Computed values

Compound  Space group  System  Theory  Remark  Change in relaxed cleavage energy per phosphorus atom (energy of segregation from the crystal to the cleaved surface, negative means embrittlement) [eV]  Change in relaxed work of separation ΔW_sep/W_sep,0 relative to the pure crystal [%]  Relaxed work of separation W_sep (both surfaces combined) [J m-2]
gallium mononitride  P63mc  cleavage along a (10-10) plane doped with P at N sites, wurtzite, 1.51 P atoms/nm² (1 per 4 primitive surface cells), charge-neutral supercell, cleaved across an interlayer spacing of 1.84 Å, both faces terminated by Ga and N  HSE06 on r2SCAN geometries  not checked against measurements  -2.17  -14.7  3.06